{"formula": "amorphous In-Ga-Zn oxide (In:Ga:Zn = 1:1:4)", "case": "O atom (bonded to 3 In; 3.96 Å from the defect) at interstitial H (charge -1; as H on metal; nearest metals Zn at 1.7 Å, In at 2.0 Å, Zn at 2.8 Å, In at 3.3 Å and Zn at 3.4 Å)", "xc": "HSE06 on r²SCAN geometries", "remark": "such values missed their lab check; a learned potential made the glass; usually not the lowest form at this charge", "¹⁷O C_Q [MHz]": 4.06}
{"formula": "amorphous Ga-Zn oxide (Ga:Zn = 2:1)", "case": "O atom (bonded to 2 Ga and 1 Zn; 3.29 Å from the defect) at an O vacancy holding one H (charge +1; as H on metal; the missing O was bonded to 2 Ga and 2 Zn; nearest metals Ga at 2.2 Å, Zn at 2.4 Å, Ga at 2.4 Å, Zn at 2.6 Å and Ga at 3.5 Å)", "xc": "LAK on r²SCAN geometries", "remark": "such values missed their lab check; a learned potential made the glass", "¹⁷O C_Q [MHz]": 4.23}